Simulation summary

Compound	Symmetry	Case	Theory	Remark	Electronic DOS in a window of about ±0.4 eV centered on the Fermi energy [states/eV per atom]
AgP2F12	-	As substituting for P in a sheet, 1 in 6	DFT (PBEsol)	doubtful: the average over energy may be far from the value at the Fermi level itself, and can even change the other way	0.185
rhombohedral MgAg3Ga3	R-3	neutral Ag-on-Mg antisite, 28-atom simulation cell	DFT (PBEsol)	-	0.249
Ta2AlC MAX phase	-	Sb incorporated on the Ta sublattice, substitution level 1/16	DFT (PBEsol)	-	0.354
Mo2As3P	P1	-	hybrid DFT (HSE06)	-	0.137